Simulation summary

1. amorphous multicomponent oxide with In, Ga and Zn cations in a mole ratio of 1:4:1, In atom (neighbours O at 2.09, 2.14, 2.24, 2.25, 2.37 and 2.39 Å; nearest metal Ga at 3.14 Å; 4.68 Å from the defect) at an O vacancy (charge +1; the missing O was bonded to 1 In, 2 Ga and 1 Zn; nearest metals Ga at 1.8 Å, In at 2.3 Å, Zn at 2.7 Å, Ga at 2.8 Å and Zn at 3.2 Å): LAK on r²SCAN geometries (remark: a learned potential made the glass; this form is never the stable one in HSE06) site-projected s spin magnetisation (PAW sphere) 0.003 electrons, l = 1 projected spin population in the atom's PAW augmentation sphere 0.000 electrons, local d spin magnetization in the PAW sphere 0.000 electrons